| Crystal | Space group | Theory | Remark | Enthalpy of mixing ΔH_mix from the I-42m end members Na2HgSnSe4 and Na2CdSnSe4 [meV/atom] |
|---|---|---|---|---|
| Sn2HgCdNa4Se8 | P-42m, no. 111 | r2SCAN+rVV10 | doubtful: it includes the strain energy of another functional's geometry | 0.124 |